DFT results

- Cs2Ac2PuO6 in C2/m: r2SCAN m(Pu) 3.56 μ_B